## Al-doped 4H-SiC (N_Al = 10^18.4 cm⁻³, T_growth = 1650 °C, anion share = 1)
Our DFT code (r²SCAN) results
log10 of the hole concentration in cm⁻³: 17.75
dopant supersaturation: -1.22 eV

## Si, doped with 10^19.85 cm⁻³ Ga, grown at 900 °C
VASP (PBEsol with hybrid band edges) results
log10 of the hole concentration in cm⁻³: 19.85
solid solubility as log10(atoms/cm³): 19.47
dopant supersaturation: 0.179 eV